According to PBEsol ΔSCF on r²SCAN geometries, an O atom (bonded to 1 Ta at 1.97 Å and 2 Hf at 2.02 to 2.32 Å; 2.1 Å into the amorphous HfO2 from the electrode's outer plane) in a stack of a-HfO$_{2}$ between two TaN(001) contacts (4.8 extra O/nm²) (remark: atoms' shifts narrowly missed their lab check; one small model of the interface; the stack has a lower, rebuilt form; the shift's zero is unsure by a few tenths of an eV) has an O 1s core-level shift with respect to the mean binding energy in a-HfO$_{2}$ 3–5.5 Å from the metal of -0.35 eV, an O 1s core-level shift in the initial-state approximation with respect to the mean line in the amorphous HfO$_{2}$ between 3 and 5.5 Å from the metal of -0.02 eV and a core-hole screening contribution to the O 1s shift with respect to the average line in the amorphous HfO$_{2}$ between 3 and 5.5 Å from the metal of -0.33 eV.
According to RPBE ΔSCF on r²SCAN+rVV10 geometries, an O atom (bonded to C, and to 3 Mo of the surface) of intact adsorbed hexafluoroacetylacetone (enol) on Mo(110), with half a layer of O in threefold hollows (2×1) (coverage 0.89 per nm²) (remark: not checked against measurements; at best metastable, as a reacted form is lower) has a core-level O 1s binding-energy shift (relative to O bonded to C in gaseous Hhfac, after adding the adsorbate-free surface's work function) of -1.61 eV.